First-principles data

K<sub>4</sub>Na<sub>2</sub>PBi (P-6m2), in the K<sub>4</sub>Na<sub>2</sub>AsBi lattice | DFT-HSE06 | calculated band gap E<sub>g</sub> 0.42 eV
AgAlS2 (Fdd2) | DFT-HSE06 | calculated band gap E<sub>g</sub> 3.14 eV; vs measured: AgAlS2 (chalcopyrite, I-42d): band gap = 3.13 eV
In<sub>3</sub>GaAl<sub>2</sub>As<sub>6</sub> (indium gallium aluminum arsenide) (Cm), ε<sub>biax</sub> = +2.4% in the (001) plane, all other strains zero | r2SCANh | calculated band gap E<sub>g</sub> 0.95 eV
intermetallic Rh<sub>2</sub>Al<sub>3</sub> (P-3m1) | HSE12s | calculated band gap E<sub>g</sub> 0.00 eV